Simulation summary

HSE06 on r2SCAN geometries predicts that the 90° Shockley partial dislocation in cubic boron monophosphide (space group #216) (Burgers vector 1/6⟨112⟩, line along ⟨110⟩, glide plane (111), core structure: glide set, with the double-period reconstruction, dipole array with cores 16 Å apart) (remark: not checked against measurements) has a total energy per unit length of dislocation line, E$_{core}$ + E$_{el}$ + E$_{SF}$, B/P core average of 1.082 eV/Å. LAK on r2SCAN geometries gives an In atom (bonded to 6 O; 3.78 Å from the defect) at interstitial H (charge -1; as H on metal; nearest metals In at 1.8 Å, Ga at 1.8 Å, In at 3.1 Å, Ga at 3.1 Å and In at 3.4 Å) in amorphous InGaZnO_x (In/Ga/Zn molar ratio 3/1/1) (remark: such values missed their lab check, which had only other elements; a learned potential made the glass; usually not the lowest form at this charge) a nuclear quadrupole interaction constant C_Q(¹¹⁵In) of -184 MHz. ωB97M-V//r2SCAN+rVV10 gives the reaction OH* + AcOH → OAc* + H2O (AcOH = acetic acid) on SiOCH, modeled as methylated amorphous SiO$_{2}$ with 2.8 Si-CH$_{3}$ and 1.4 OH per nm² (1.45 nm² supercell) (remark: not checked against measurements; one patch of a glass that a learned potential made; the slab may have a lower form) a ΔE, separated reactants → adsorbed products of -0.33 eV, a reaction energy to the fully separated products, referenced to the separated reactants of 0.04 eV and a desorption energy E$_{des}$ of the gas-phase product of 0.37 eV. r2SCAN-D4//PBE0-D3(BJ) predicts that the gas-phase reaction Ti(C5Me5)H3 → Ti(C5Me5)H2 + H (remark: not checked against measurements; a structure keeps a stray imaginary mode) has a BDE at 298 K of 256.5 kJ mol⁻¹. HSE06 on r2SCAN geometries predicts that an O atom (bonded to 1 In and 3 Zn at 1.94 to 2.13 Å) in amorphous InGaZnO4 (cooled at 270 K/ps) (defect-free, quenched sample 1) (remark: such values missed their lab check; a learned potential made the glass) has a ¹⁷O quadrupole coupling constant (C_Q) of -2.37 MHz. rev-vdW-DF2//r2SCAN+rVV10 gives SiH3Cl adsorbed on a-Al$_{2}$O$_{3}$ (7.2 OH/nm²) (1.11 nm² supercell) (remark: not checked against measurements; includes a surface proton's move; one patch of a glass that a learned potential made; the slab has a lower form) an energy of molecular adsorption, with negative values meaning bound of -0.91 eV. rev-vdW-DF2 predicts that parallel bilayer GaS at the midpoint of the sliding path from AbbA BccB to AbbA CaaC (stacking written from the bottom layer up, anion sites capitalized, field D/ε0 applied normal to the layers, positive toward the top, no relaxation in the field) (remark: not checked against measurements) has an energy relative to AbbA BccB stacking at -2 V/nm of 13.52 meV per unit cell, an energy relative to AbbA BccB stacking at -1 V/nm of 13.44 meV per unit cell, an energy relative to AbbA BccB stacking at -0.4 V/nm of 13.39 meV per unit cell, an energy relative to AbbA BccB stacking at 0 V/nm of 13.35 meV per unit cell, an energy relative to AbbA BccB stacking at 0.4 V/nm of 13.31 meV per unit cell and an energy relative to AbbA BccB stacking at 1 V/nm of 13.24 meV per unit cell. PBEsol + dilute-defect thermodynamics gives a silicon monovacancy ($\mathrm{V_{Si}}$) in tetragonal lanthanum disilicide (space group #141) (remark: not checked against measurements) a low-T effective defect formation energy, E$_{f}$^eff, for the on-stoichiometry crystal of 1.02 eV.